- CuZnIn2 (space group No. 194), lattice fixed to that of IrZnIn2: HSEsol (remark: doubtful) density of states within about 0.2 eV of the Fermi level 0.221 states/eV per atom
- Cd2Hg3Zn3Se8 (space group No. 156): B1WC calculated smallest direct gap 0.652 eV
- Eu2BiSb2 (space group No. 71): PBEsol (remark: without LO-TO splitting) top optical phonon 137 cm-1
- Cs4OBrI (space group No. 107): r2SCAN mean electron mass 0.40 m_e
- Rb3K3Te2SSe3 (space group R3): DD-RSH-CAM calculated band gap 2.72 eV
- Fe2Ni3Pt (space group No. 123): MS-PBEl net moment 1.31 μB/atom
- Ag2B (space group No. 164): PBEsol energy of formation 0.26 eV/atom
- MgTiN2 (space group No. 166), biaxially strained by +2% in the (0001) plane: mBJ calculated band gap 1.28 eV
- MgCN2 (space group R-3m): PBEsol (remark: doubtful) mean lattice thermal conductivity at 300 K 21.15 W/(m K), lattice thermal conductivity along the c axis at 300 K 22.99 W/(m K), mean lattice thermal conductivity at 300 K with a single isotope of each element 21.75 W/(m K)
- YB (space group No. 166): HSE06 density of states within about 0.2 eV of the Fermi level 0.650 states/eV per atom, mean Fermi velocity 3.738 10⁵ m/s
- SrCuSb (space group No. 187): PBEsol (remark: without LO-TO splitting) top optical phonon 200 cm-1
- Ga3BP3As (space group No. 38): PBEsol energy of formation -0.24 eV/atom
- Pd2Ni2GeSi (space group No. 99): PBEsol volume 12.8 Å³/atom
- Ag2Zn (space group No. 139): PBEsol volume 15.7 Å³/atom
- Li2CaMgBr6 (space group No. 146): RS-DDH+SOC calculated band gap 6.61 eV
- CsBi2F7 (space group No. 65), under an applied pressure of 2.5 GPa: PBEsol lowest optical phonon at the zone centre (negative if imaginary) -76.12 cm⁻¹, mean electronic relative permittivity 2.976, long-wavelength refractive index (mean over directions) 1.725